Computed values

formula  symmetry  case  method  result
trigonal cadmium mercury zinc telluride (Cd₂HgZnTe₄)  P3m1  -  PET-MAD-S 1.6+D3(BJ) (machine-learned potential)  K0 42 GPa
trigonal zirconium titanium niobium nitride (ZrTi₄NbN₆)  P3m1  -  PET-OMAD-S (machine-learned potential)  polycrystalline shear modulus in the Voigt-Reuss-Hill approximation 146.7 GPa; modulus of elasticity (Hill average) 370.9 GPa; single-crystal elastic constant C11 442.8 GPa; single-crystal elastic constant C12 143.9 GPa; single-crystal elastic constant C13 193.3 GPa; single-crystal elastic constant C33 407.7 GPa
tetragonal AgCu₂SiS₄  I4̄2m  -  HSE06  calculated Eg 0.00 eV
α-ZrSi  Pnma  -  PET-OMAD-S (machine-learned potential)  K0 133 GPa
tetragonal intermetallic AgLaZnIn₂  I4mm  -  vdW-DF3-opt1  formation enthalpy -0.39 eV/atom
Cu2NiSnO4  P2/m  -  PBEsol+U  maximum local spin moment 1.782 μB
hexagonal intermetallic NiIn  P6/mmm  on the lattice of CuIn  HSE06  calculated Eg 0.00 eV
tetragonal Si₂CGe  P4̄m2  at 2.5 GPa  PBEsol  density of states N(E) averaged over approximately EF ± 0.2 eV 0.222 states/eV per atom; average electron speed at the Fermi level 5.514 10⁵ m/s; free-carrier plasma energy averaged over all directions 3.731 eV; ħω_p,ab 4.121 eV; intraband plasma energy for polarisation parallel to the c axis 2.790 eV; directionally averaged resistivity–mean free path product 21.70 10⁻¹⁶ Ω m²